DFT results

formula	system	theory	remark	result
aqueous reaction with reactants H2O and Si(OH)(AsH2)(SiH3)2 and products Si(OH)2(AsH2)(SiH3) and SiH4	undissociated molecules at 1 mol/L in pure water, no explicit solvent	DLPNO-CCSD(T)/CBS//B3LYP-D4 plus ωB97M-V/SMD solvation	checked against only a few measurements	Gibbs energy of reaction at 25 °C -98.9 kJ/mol
the aqueous reaction Si(NH2)3(NHSiH3) + H2SO4 → SiH3(NH2) + Si(NH2)3(OS(O)2(OH))	undissociated molecules at 1 mol/L in pure water, no explicit solvent	DLPNO-CCSD(T)/CBS//B3LYP-D4 plus ωB97M-V/SMD solvation	checked against only a few measurements	Gibbs energy of reaction at 25 °C -116.5 kJ/mol
the aqueous reaction H2O + GeF3(OSiH3) → SiH3(OH) + GeF3(OH)	undissociated molecules at 1 mol/L in pure water, no explicit solvent	ωB97M-V/SMD//B3LYP-D4	checked against only a few measurements	Gibbs energy of reaction at 25 °C -7.8 kJ/mol; electronic energy of reaction 5.5 kJ/mol
the aqueous reaction CH3C(O)OOH + GeH2F(GeH3) → CH3COOH + GeH2F(OGeH3)	undissociated molecules at 1 mol/L in pure water, no explicit solvent	ωB97M-V/C-PCM//B3LYP-D4	checked against only a few measurements	Gibbs energy of reaction at 25 °C -365.0 kJ/mol
HCl + Y(OH)2(OY(OH)2(H2O))(H2O) → YCl(OH)2(H2O) + Y(OH)3(H2O) in aqueous solution	undissociated molecules at 1 mol/L in pure water, no explicit solvent	DLPNO-CCSD(T)/CBS//B3LYP-D4 plus ωB97M-V/SMD solvation	checked against only a few measurements	Gibbs energy of reaction at 25 °C -44.8 kJ/mol
aqueous reaction with reactants HF and SiF(OH)(SiH3)2 and products SiF2(OH)(SiH3) and SiH4	undissociated molecules at 1 mol/L in pure water, no explicit solvent	DLPNO-CCSD(T)/CBS//B3LYP-D4 plus ωB97M-V/SMD solvation	checked against only a few measurements; the continuum hydrates HF too weakly	Gibbs energy of reaction at 25 °C -158.1 kJ/mol
the aqueous reaction HF + H15FSi10 (SMILES F[SiH]1[SiH]2[SiH2][SiH]3[SiH2][SiH]([SiH2]2)[SiH2][SiH]1[SiH2]3) → H16F2Si10 (SMILES F[SiH](F)[SiH]1[SiH2][SiH]2[SiH2][SiH2][SiH2][SiH]([SiH2]2)[SiH2]1)	undissociated molecules at 1 mol/L in pure water, no explicit solvent	DLPNO-CCSD(T)/CBS//B3LYP-D4 plus ωB97M-V/SMD solvation	checked against only a few measurements; the continuum hydrates HF too weakly	Gibbs energy of reaction at 25 °C -82.5 kJ/mol
reaction of H3PO4 with Si(OH)(OSiH3)(NHSiH3)2 in aqueous solution to form SiH3(NH2) and Si(OH)(OSiH3)(NHSiH3)(OP(O)(OH)2)	undissociated molecules at 1 mol/L in pure water, no explicit solvent	ωB97M-V/C-PCM//B3LYP-D4	checked against only a few measurements	Gibbs energy of reaction at 25 °C -32.4 kJ/mol
the aqueous reaction HF + Si(OH)(PH2)(SiH3)2 → SiF(OH)(PH2)(SiH3) + SiH4	undissociated molecules at 1 mol/L in pure water, no explicit solvent	ωB97M-V/C-PCM//B3LYP-D4	checked against only a few measurements	Gibbs energy of reaction at 25 °C -143.5 kJ/mol
conversion of HF + Ti(OH)3(OTi(OH)3) to TiF(OH)3 + Ti(OH)4 in water	undissociated molecules at 1 mol/L in pure water, no explicit solvent	DLPNO-CCSD(T)/CBS//B3LYP-D4 plus ωB97M-V/SMD solvation	checked against only a few measurements; the continuum hydrates HF too weakly	Gibbs energy of reaction at 25 °C -19.1 kJ/mol
aqueous reaction with reactants H2O2 and GeHF2(GeH3) and products H2O and GeHF2(OGeH3)	undissociated molecules at 1 mol/L in pure water, no explicit solvent	PBE0-D3(BJ)/SMD//B3LYP-D4	checked against only a few measurements	Gibbs energy of reaction at 25 °C -351.6 kJ/mol
the aqueous reaction SiHF2(SiH3) + H2O2 → H2O + SiF2(OH)(SiH3)	undissociated molecules at 1 mol/L in pure water, no explicit solvent	PBE0-D3(BJ)/SMD//B3LYP-D4	checked against only a few measurements	Gibbs energy of reaction at 25 °C -448.0 kJ/mol
aqueous reaction with reactants Si(OH)3(NHBH2) and HF and products BH2(NH2) and SiF(OH)3	undissociated molecules at 1 mol/L in pure water, no explicit solvent	PBE0-D3(BJ)/SMD//B3LYP-D4	ωB97M-V favors borates' fluorination far too much, to judge by measurements; the continuum hydrates HF too weakly	Gibbs energy of reaction at 25 °C -88.5 kJ/mol
aqueous reaction with reactants HF and Ge(OH)3(SiH3) and products GeF(OH)3 and SiH4	undissociated molecules at 1 mol/L in pure water, no explicit solvent	PBE0-D3(BJ)/SMD//B3LYP-D4	checked against only a few measurements; the continuum hydrates HF too weakly	Gibbs energy of reaction at 25 °C -39.1 kJ/mol
aqueous reaction with reactants Si(OH)2(NH2)2 and H2O and products NH3 and Si(OH)3(NH2)	undissociated molecules at 1 mol/L in pure water, no explicit solvent	DLPNO-CCSD(T)/CBS//B3LYP-D4 plus ωB97M-V/SMD solvation	checked against only a few measurements	Gibbs energy of reaction at 25 °C -47.5 kJ/mol
aqueous reaction H2O + [PH(O)2(OPH(O)2)]²⁻ → [PH(O)2(OH)]⁻ + [PH(O)2(OH)]⁻	undissociated molecules at 1 mol/L in pure water, no explicit solvent	r2SCAN-D4/SMD//B3LYP-D4	checked against only a few measurements; continuum solvation is poor at so high a charge	Gibbs energy of reaction at 25 °C -12.7 kJ/mol
aqueous reaction with reactants CH3C(O)OOH and Si(SiH3)3(OSiH3) and products CH3COOH and Si(SiH3)2(OSiH3)2	undissociated molecules at 1 mol/L in pure water, no explicit solvent	LC-ωPBE-D3(BJ)/SMD//B3LYP-D4	checked against only a few measurements	Gibbs energy of reaction at 25 °C -510.1 kJ/mol
aqueous reaction HF + H16GeSi9 (SMILES [SiH2]1[SiH]2[SiH2][SiH]3[SiH2][SiH]1[SiH2][SiH]([SiH2]2)[GeH2]3) → H17FGeSi9 (SMILES [F][GeH2][SiH]1[SiH2][SiH]2[SiH2][SiH2][SiH2][SiH]([SiH2]2)[SiH2]1)	undissociated molecules at 1 mol/L in pure water, no explicit solvent	ωB97M-V/SMD//B3LYP-D4	checked against only a few measurements; the continuum hydrates HF too weakly	Gibbs energy of reaction at 25 °C 11.3 kJ/mol; electronic energy of reaction -19.0 kJ/mol
reaction of H3PO4 with SiH(OH)(SiH3)2 in aqueous solution to form H2O and P(O)(OH)2(OSiH(SiH3)2)	undissociated molecules at 1 mol/L in pure water, no explicit solvent	PBE0-D3(BJ)/SMD//B3LYP-D4	checked against only a few measurements	Gibbs energy of reaction at 25 °C 2.5 kJ/mol
aqueous reaction with reactants CH3C(O)OOH and Si(GeH3)2(SiH3)(SiH2OH) and products CH3COOH and Si(GeH3)2(SiH3)(OSiH2OH)	undissociated molecules at 1 mol/L in pure water, no explicit solvent	PBE0-D3(BJ)/SMD//B3LYP-D4	checked against only a few measurements	Gibbs energy of reaction at 25 °C -475.4 kJ/mol
aqueous reaction with reactants Br2 and Si(OH)3(SiH3) and products SiBr(OH)3 and SiH3Br	undissociated molecules at 1 mol/L in pure water, no explicit solvent	ωB97M-V/SMD//B3LYP-D4	checked against only a few measurements	Gibbs energy of reaction at 25 °C -302.1 kJ/mol; electronic energy of reaction -302.7 kJ/mol
the aqueous reaction HF + Si(OH)2(NH2)(OSiH3) → SiF(OH)2(NH2) + SiH3(OH)	undissociated molecules at 1 mol/L in pure water, no explicit solvent	r2SCAN-D4/SMD//B3LYP-D4	checked against only a few measurements; the continuum hydrates HF too weakly	Gibbs energy of reaction at 25 °C -35.5 kJ/mol
aqueous reaction with reactants HBr and In(OH)2(NH2)(H2O) and products NH3 and InBr(OH)2(H2O)	undissociated molecules at 1 mol/L in pure water, no explicit solvent	ωB97M-V/C-PCM//B3LYP-D4	checked against only a few measurements	Gibbs energy of reaction at 25 °C -68.1 kJ/mol
conversion of HF + Si(OH)3(N(SiH3)2) to SiF(OH)3 + SiH3(NHSiH3) in water	undissociated molecules at 1 mol/L in pure water, no explicit solvent	ωB97M-V/SMD//B3LYP-D4	checked against only a few measurements; the continuum hydrates HF too weakly	Gibbs energy of reaction at 25 °C -73.8 kJ/mol; electronic energy of reaction -60.0 kJ/mol